Relaxed structures from a DFT study of C on In's site at the P core of the 90° Shockley partial in InP (F-43m)

They can include metastable forms and reference structures, such as a clean host or a free molecule. Learned potentials proposed many of the starting structures, and made any amorphous part.

The defect in the dipole's cell (CIn287P288, net moment 1 μB), relaxed in r2SCAN:
576
Lattice="20.4103 -20.5032 0.021 22.9027 20.5032 -0.0398 0 0 16.707" pbc="T T T"
P 11.422 -10.672 0.021
In 28.275 -9.828 0.001
P 28.317 -7.278 0.002
In 8.952 -6.368 0.017
P 30.789 -3.888 0.004
P 37.677 -3.931 -0.012
P 8.852 -3.812 0.015
In 3.959 -2.981 0.005
In 18.935 -2.98 -0.001
P 19.363 -0.445 -0.005
In 1.104 0.425 0.001
In 8.183 0.409 0.034
P 36.878 2.933 -0.013
P 22.069 2.992 -0.007
In 17.374 3.909 -0.002
In 24.488 3.863 -0.012
P 31.887 6.339 0.032
P 24.597 6.419 -0.004
P 17.434 6.453 0.008
In 34.308 7.246 -0.01
In 19.827 7.287 -0.002
In 27.023 7.254 -0.001
P 19.831 9.838 0.006
P 27.053 9.818 -0.005
In 15.013 10.645 0.02
In 22.229 10.693 -0.008
In 29.473 10.679 0.007
P 14.904 13.189 0.019
P 29.438 13.243 -0.014
P 22.167 13.251 -0.014
In 24.576 14.1 -0.02
P 3.529 -0.442 0.063
In 31.867 3.753 0.095
In 14.543 0.609 0.197
In 33.184 -3.097 0.283
P 33.925 -0.627 0.891
In 12.053 0.606 1.463
P 35.997 -0.633 1.74
P 12.758 -3.713 1.93
P 31.814 -7.345 2.033
In 12.683 -6.294 2.032
P 30.054 -0.521 1.997
In 25.394 0.438 1.99
In 40.84 0.446 2.032
P 11.422 3.05 2.012
In 6.752 3.893 2.03
In 13.773 3.98 2.038
In 9.06 7.28 2.031
In 23.215 17.505 2.046
P 22.833 20.053 2.042
P 17.622 -17.507 2.085
In 20.033 -16.648 2.092
P 19.914 -14.093 2.091
P 27.08 -14.063 2.067
In 15.036 -13.262 2.095
In 22.32 -13.241 2.09
P 15.048 -10.682 2.091
P 22.29 -10.684 2.087
P 29.448 -10.683 2.081
In 31.85 -9.879 2.077
In 10.22 -9.764 2.115
In 17.477 -9.818 2.091
In 24.689 -9.824 2.089
P 24.739 -7.269 2.083
P 10.239 -7.176 2.103
P 17.546 -7.25 2.093
In 19.982 -6.404 2.078
In 27.136 -6.426 2.086
P 27.234 -3.871 2.077
P 5.218 -3.82 2.105
P 20.113 -3.842 2.095
In 29.631 -3.061 2.093
In 36.509 -3.144 2.097
In 22.538 -2.974 2.077
In 7.643 -2.915 2.141
In 15.285 -2.914 2.063
P 15.902 -0.423 2.123
P 22.953 -0.432 2.057
In 4.779 0.427 2.13
In 18.278 0.433 2.112
P 4.389 2.974 2.07
P 18.501 2.992 2.088
P 25.713 2.985 2.06
In 35.546 3.72 2.074
In 28.175 3.796 2.061
In 20.896 3.858 2.088
P 35.513 6.318 2.066
P 20.998 6.416 2.091
P 28.25 6.369 2.077
P 13.813 6.523 2.062
In 30.682 7.228 2.125
In 16.227 7.281 2.089
In 23.401 7.279 2.087
P 16.217 9.827 2.107
P 23.428 9.84 2.086
P 30.711 9.812 2.093
In 18.612 10.672 2.089
In 25.844 10.69 2.083
P 18.53 13.224 2.073
P 25.8 13.253 2.075
In 20.93 14.082 2.067
In 28.22 14.122 2.078
P 20.825 16.64 2.052
In 34.198 -6.55 2.205
P 33.036 2.875 2.242
P 7.234 -0.376 2.252
P 34.164 -4.012 2.402
In 32.354 0.405 2.642
P 12.318 -0.409 3.854
In 28.841 0.41 4.036
In 37.084 0.427 3.986
In 11.646 -2.878 4.088
P 26.453 -0.445 4.131
P 39.561 -0.438 4.054
In 1.128 0.429 4.148
P 14.904 3.013 4.122
P 36.85 2.971 4.145
P 7.872 3.105 4.141
In 39.29 3.84 4.128
In 10.261 3.942 4.112
P 10.252 6.484 4.12
P 24.427 16.643 4.14
In 19.63 17.525 4.13
P 21.225 -17.522 4.179
In 23.625 -16.664 4.182
P 16.28 -14.102 4.179
P 23.504 -14.109 4.179
In 25.898 -13.256 4.173
In 18.701 -13.244 4.179
P 11.43 -10.677 4.194
P 18.683 -10.683 4.178
P 25.853 -10.703 4.175
In 28.248 -9.878 4.17
In 13.846 -9.762 4.172
In 21.098 -9.83 4.177
P 21.157 -7.272 4.176
P 28.258 -7.337 4.176
P 13.882 -7.177 4.151
In 30.669 -6.603 4.192
In 16.339 -6.359 4.183
In 23.561 -6.405 4.173
In 9.032 -6.238 4.193
P 30.649 -4.081 4.169
P 37.695 -3.904 4.201
P 16.444 -3.794 4.191
P 23.698 -3.849 4.169
P 9.066 -3.63 4.199
In 3.931 -2.996 4.183
In 18.914 -2.965 4.181
In 26.101 -2.99 4.164
P 3.532 -0.452 4.173
P 19.368 -0.432 4.236
In 14.707 0.432 4.195
In 21.799 0.433 4.178
P 29.365 2.931 4.182
P 22.09 2.985 4.166
In 17.3 3.848 4.164
In 24.51 3.851 4.155
P 31.886 6.347 4.24
P 17.387 6.41 4.182
P 24.618 6.414 4.164
In 34.316 7.238 4.162
In 12.641 7.312 4.17
In 19.787 7.26 4.174
In 27.043 7.262 4.165
P 19.802 9.818 4.179
P 27.082 9.836 4.164
P 12.619 9.853 4.178
In 15.032 10.623 4.214
In 22.204 10.679 4.171
In 29.504 10.725 4.173
P 22.135 13.237 4.164
P 29.508 13.308 4.158
In 17.363 14.042 4.189
In 24.549 14.086 4.157
In 31.856 3.767 4.326
P 14.99 13.161 4.266
In 8.356 0.587 4.383
In 32.933 -3.128 4.477
P 32.259 -0.645 5.118
In 10.843 0.594 5.654
P 30.186 -0.651 5.951
P 36.124 -0.5 6.133
In 40.816 0.432 6.145
In 29.594 -3.145 6.246
P 11.428 3.046 6.177
In 20.887 3.844 6.246
In 13.807 3.9 6.232
In 9.06 7.276 6.22
In 23.4 7.266 6.249
In 25.842 10.674 6.25
P 25.791 13.236 6.239
In 28.21 14.1 6.238
P 20.821 16.651 6.225
In 23.213 17.517 6.227
P 22.845 20.069 6.193
P 17.6 -17.518 6.26
In 20.018 -16.661 6.266
P 19.904 -14.102 6.27
P 27.079 -14.069 6.274
In 22.313 -13.251 6.269
In 15.079 -13.218 6.269
P 15.065 -10.65 6.258
P 22.282 -10.691 6.269
P 29.448 -10.682 6.259
In 31.843 -9.854 6.304
In 10.223 -9.767 6.281
In 17.493 -9.807 6.268
In 24.68 -9.831 6.26
P 24.725 -7.277 6.268
P 10.239 -7.179 6.278
P 17.558 -7.247 6.263
In 27.124 -6.451 6.266
In 19.99 -6.403 6.277
In 12.682 -6.296 6.262
P 27.2 -3.901 6.266
P 5.197 -3.849 6.262
P 20.122 -3.846 6.261
P 12.746 -3.71 6.269
In 22.547 -2.982 6.267
In 36.5 -3.046 6.272
In 7.61 -2.923 6.264
In 15.253 -2.901 6.298
P 6.989 -0.434 6.317
P 22.962 -0.442 6.266
In 4.619 0.42 6.296
In 18.12 0.439 6.305
In 25.369 0.453 6.252
P 4.379 2.979 6.257
P 18.479 2.986 6.251
P 25.695 2.997 6.256
In 28.142 3.829 6.255
In 35.641 3.845 6.277
In 6.753 3.884 6.258
P 20.993 6.405 6.254
P 28.24 6.394 6.266
P 35.563 6.406 6.254
P 13.805 6.466 6.264
In 16.211 7.264 6.278
In 30.669 7.257 6.307
P 16.21 9.815 6.313
P 23.426 9.827 6.252
P 30.706 9.833 6.27
In 18.609 10.658 6.273
P 18.534 13.21 6.292
In 20.929 14.09 6.257
P 31.809 -7.319 6.374
In 34.205 -6.535 6.383
P 15.657 -0.361 6.412
P 33.222 2.939 6.427
P 34.188 -3.99 6.477
In 33.844 0.463 6.811
P 10.573 -0.433 8.03
In 29.153 0.377 8.223
In 37.36 0.405 8.167
In 25.894 -13.203 8.345
In 28.271 -9.826 8.338
P 13.906 -7.225 8.329
P 16.489 -3.832 8.345
In 11.271 -2.901 8.26
P 39.743 -0.456 8.279
P 19.363 -0.445 8.343
P 26.649 -0.44 8.27
In 21.767 0.444 8.327
P 29.401 2.933 8.325
P 36.881 2.938 8.345
P 7.933 2.988 8.325
P 22.07 2.993 8.34
P 14.995 3.123 8.332
In 10.293 3.902 8.276
In 17.374 3.908 8.347
In 24.488 3.864 8.338
In 39.296 3.857 8.324
P 24.598 6.419 8.345
P 10.251 6.453 8.303
In 34.309 7.249 8.347
In 19.827 7.286 8.347
P 27.054 9.818 8.346
In 22.23 10.693 8.342
P 29.439 13.244 8.336
P 22.167 13.25 8.335
In 24.577 14.1 8.33
P 24.449 16.658 8.314
In 19.626 17.488 8.322
P 21.217 -17.521 8.356
In 23.614 -16.659 8.36
P 16.289 -14.086 8.362
P 23.512 -14.098 8.357
In 18.711 -13.23 8.363
P 11.423 -10.669 8.376
P 18.694 -10.667 8.362
P 25.872 -10.654 8.35
In 13.85 -9.796 8.353
In 21.112 -9.814 8.364
P 21.195 -7.254 8.374
P 28.311 -7.276 8.359
In 8.953 -6.368 8.368
In 16.349 -6.388 8.351
In 23.622 -6.4 8.392
P 30.789 -3.884 8.378
P 37.675 -3.929 8.354
P 8.852 -3.812 8.368
P 23.72 -3.838 8.361
In 3.96 -2.981 8.359
In 18.936 -2.98 8.35
In 26.126 -2.964 8.355
P 3.529 -0.442 8.421
In 1.105 0.426 8.355
In 8.183 0.41 8.389
P 31.888 6.347 8.393
P 17.435 6.452 8.355
In 12.628 7.325 8.36
In 27.024 7.254 8.353
P 19.832 9.837 8.354
P 12.59 9.89 8.415
In 15.009 10.648 8.404
In 29.473 10.68 8.359
In 17.307 14.025 8.384
In 30.695 -6.437 8.524
In 14.542 0.608 8.545
In 31.869 3.763 8.47
P 14.892 13.193 8.514
In 33.183 -3.081 8.623
P 33.932 -0.619 9.241
In 12.054 0.601 9.816
P 36.001 -0.629 10.091
P 12.756 -3.715 10.282
In 25.383 0.444 10.343
P 17.63 -17.503 10.442
In 20.041 -16.641 10.448
P 19.926 -14.085 10.448
P 27.084 -14.05 10.421
In 22.335 -13.229 10.448
P 15.046 -10.682 10.447
P 22.317 -10.67 10.448
P 29.443 -10.678 10.422
In 17.475 -9.817 10.449
In 19.97 -6.4 10.449
In 12.679 -6.295 10.384
P 27.248 -3.869 10.45
In 22.529 -2.964 10.434
In 15.283 -2.918 10.412
P 30.076 -0.613 10.382
P 22.943 -0.424 10.412
In 40.846 0.45 10.39
P 4.392 2.982 10.424
P 11.423 3.045 10.366
P 18.503 2.989 10.435
P 25.707 2.99 10.415
In 35.542 3.715 10.433
In 28.168 3.803 10.429
In 6.754 3.903 10.387
In 20.896 3.857 10.435
In 13.781 3.957 10.397
P 35.512 6.315 10.422
P 21.002 6.414 10.438
P 28.246 6.375 10.436
P 13.834 6.494 10.434
In 9.066 7.28 10.386
In 16.242 7.269 10.447
In 23.404 7.279 10.437
P 23.433 9.839 10.434
P 30.708 9.815 10.448
In 18.629 10.662 10.447
In 25.847 10.692 10.434
P 18.562 13.214 10.447
P 25.805 13.255 10.423
In 20.953 14.085 10.426
In 28.225 14.124 10.429
P 20.832 16.642 10.409
In 23.221 17.512 10.402
P 22.839 20.06 10.402
In 15.035 -13.263 10.451
In 10.218 -9.765 10.469
In 24.719 -9.805 10.454
In 31.794 -9.774 10.543
P 24.843 -7.254 10.483
P 10.236 -7.177 10.456
P 17.538 -7.249 10.454
In 27.276 -6.416 10.505
P 5.22 -3.818 10.459
P 20.106 -3.838 10.451
In 29.681 -3.198 10.538
In 36.506 -3.138 10.458
In 7.645 -2.915 10.494
P 15.902 -0.429 10.469
In 4.782 0.433 10.485
In 18.277 0.431 10.46
In 30.678 7.232 10.483
P 16.238 9.813 10.467
P 7.235 -0.375 10.607
P 33.036 2.853 10.604
In 34.071 -6.53 10.671
P 34.152 -4.001 10.746
P 31.57 -7.183 10.896
In 32.352 0.374 11.01
P 12.318 -0.414 12.207
In 37.081 0.425 12.342
In 11.646 -2.881 12.442
P 39.561 -0.437 12.407
In 28.84 0.379 12.374
P 21.245 -17.501 12.533
In 23.647 -16.631 12.536
P 16.283 -14.101 12.533
P 23.548 -14.067 12.533
In 18.705 -13.24 12.532
In 25.946 -13.185 12.527
P 11.425 -10.683 12.548
P 18.692 -10.678 12.532
P 25.956 -10.609 12.53
In 13.84 -9.766 12.526
In 21.108 -9.823 12.531
In 28.377 -9.762 12.526
P 21.177 -7.265 12.53
P 13.871 -7.18 12.506
P 28.77 -7.165 12.528
C 30.643 -6.535 12.535
In 16.324 -6.358 12.537
In 23.589 -6.404 12.526
In 9.031 -6.238 12.547
P 30.657 -4.571 12.539
P 16.435 -3.793 12.544
P 23.69 -3.846 12.521
In 3.936 -2.992 12.537
In 18.904 -2.96 12.533
In 26.088 -2.982 12.515
P 3.536 -0.447 12.527
P 26.441 -0.441 12.481
In 1.137 0.446 12.503
In 14.713 0.413 12.547
In 21.789 0.441 12.531
P 29.36 2.905 12.536
P 14.916 2.989 12.473
P 22.084 2.992 12.519
P 36.854 2.968 12.5
P 7.873 3.108 12.495
In 17.308 3.836 12.517
In 39.292 3.842 12.482
In 10.264 3.939 12.465
In 24.503 3.855 12.508
P 17.404 6.395 12.534
P 24.614 6.418 12.519
P 10.255 6.482 12.474
In 34.311 7.231 12.517
In 12.647 7.296 12.522
In 19.8 7.251 12.527
In 27.038 7.27 12.52
P 12.64 9.838 12.532
P 19.822 9.808 12.531
P 27.08 9.842 12.518
In 22.218 10.677 12.524
In 29.503 10.727 12.528
P 22.16 13.235 12.516
P 29.508 13.31 12.512
In 17.373 14.043 12.541
In 24.567 14.089 12.51
P 24.434 16.646 12.494
In 19.633 17.527 12.484
P 37.698 -3.906 12.552
P 9.066 -3.631 12.552
P 19.36 -0.427 12.589
P 31.88 6.338 12.593
In 15.05 10.614 12.565
P 15.004 13.15 12.618
In 8.357 0.588 12.736
In 31.847 3.757 12.675
In 32.864 -3.285 12.828
P 32.238 -0.771 13.446
In 10.843 0.591 14.007
P 31.583 -7.17 14.22
P 30.153 -0.779 14.253
In 29.616 -3.298 14.534
P 36.111 -0.512 14.481
In 40.816 0.434 14.499
P 11.43 3.042 14.53
P 22.847 20.076 14.542
P 17.607 -17.514 14.612
In 20.025 -16.654 14.618
P 19.916 -14.095 14.621
P 27.084 -14.056 14.628
In 15.071 -13.226 14.621
In 22.327 -13.24 14.619
P 15.06 -10.656 14.609
P 22.308 -10.679 14.616
P 29.453 -10.678 14.625
In 10.22 -9.769 14.635
In 17.488 -9.809 14.617
In 24.71 -9.816 14.604
In 31.802 -9.752 14.557
P 24.836 -7.267 14.573
P 10.235 -7.181 14.633
P 17.549 -7.248 14.611
In 34.08 -6.535 14.632
In 19.978 -6.4 14.614
In 27.272 -6.449 14.557
In 12.677 -6.297 14.618
P 27.191 -3.908 14.603
P 5.199 -3.848 14.616
P 20.112 -3.844 14.61
P 12.744 -3.712 14.624
In 36.494 -3.056 14.616
In 22.534 -2.973 14.612
In 7.611 -2.922 14.618
P 22.951 -0.435 14.616
In 4.622 0.427 14.649
In 25.357 0.458 14.6
P 4.383 2.987 14.61
P 18.48 2.984 14.611
P 25.688 3 14.608
In 20.887 3.843 14.605
In 28.135 3.831 14.596
In 35.625 3.823 14.626
In 6.755 3.894 14.609
In 13.816 3.874 14.579
P 13.827 6.433 14.595
P 20.996 6.404 14.615
P 28.236 6.395 14.615
P 35.556 6.389 14.606
In 9.068 7.277 14.573
In 16.226 7.251 14.624
In 23.401 7.266 14.606
P 23.429 9.827 14.611
P 30.703 9.831 14.623
In 18.626 10.649 14.619
In 25.843 10.677 14.607
P 18.571 13.201 14.619
P 25.796 13.238 14.597
In 20.954 14.093 14.602
In 28.213 14.101 14.594
P 20.828 16.653 14.576
In 23.218 17.524 14.577
In 15.25 -2.903 14.656
P 6.99 -0.433 14.67
In 18.119 0.438 14.664
In 30.666 7.255 14.659
P 16.233 9.8 14.654
P 34.182 -4.005 14.838
P 15.656 -0.364 14.772
P 33.208 2.894 14.763
In 33.804 0.4 15.142
P 10.574 -0.432 16.384
In 29.142 0.367 16.508
In 37.345 0.398 16.517
In 30.706 -6.445 16.594
In 11.271 -2.901 16.615
P 39.734 -0.456 16.628
P 26.642 -0.445 16.609
P 29.398 2.923 16.65
In 10.292 3.902 16.627
P 12.597 9.88 16.631
P 21.217 -17.522 16.709
In 23.614 -16.659 16.715
P 16.287 -14.088 16.712
P 23.512 -14.099 16.71
In 18.709 -13.232 16.711
In 25.895 -13.203 16.703
P 18.693 -10.669 16.708
P 25.874 -10.655 16.705
In 13.849 -9.798 16.705
In 21.111 -9.815 16.703
P 21.197 -7.255 16.692
P 13.905 -7.226 16.682
In 16.348 -6.388 16.704
In 23.625 -6.403 16.669
P 16.489 -3.832 16.702
P 23.713 -3.84 16.695
In 26.116 -2.967 16.696
In 21.767 0.443 16.687
P 7.933 2.987 16.674
P 14.996 3.124 16.692
In 39.292 3.854 16.673
P 10.251 6.452 16.655
In 12.631 7.319 16.652
In 17.314 14.023 16.673
P 24.449 16.658 16.666
In 19.626 17.49 16.669
